Calculated properties

r2SCAN gives CoS (space group No. 160) a modulus of rigidity (G) of 80 GPa and a Young modulus of 201 GPa.